Computed values

hybrid DFT (HSE06) predicts that ThPTe [P21/c] has an atomic volume of 26.6 Å3/atom.